| crystal | space group | case | method | result |
|---|---|---|---|---|
| Fe3Ge | Fm-3m | Ag substituting for Fe (next to 4 Fe and 4 Ge), 4.17% Ag | r2SCAN meta-GGA | density of states N(E) averaged over approximately E_F ± 0.4 eV 0.681 states/eV per atom; spin polarisation in the vicinity of the Fermi level -46.23 %; net spin magnetic moment per cell 55.66 μB; largest local spin magnetic moment μ_spin 2.760 μB |
| thallium indium bromide (Tl4InBr5) | #87 | (100) facet, 15.5 Å thick layer | r2SCAN meta-GGA | CBM depth below vacuum 3.04 eV |
| S4SnTe | #31 | freestanding sheet, layer number N = 1 | PBEsol+D3(BJ) | CBM depth below vacuum 5.17 eV |
| indium gallium telluride (InGaTe3) | #14 | (010) facet, 8.1 Å thick layer | DFT (PBEsol) | CBM depth below vacuum 4.25 eV |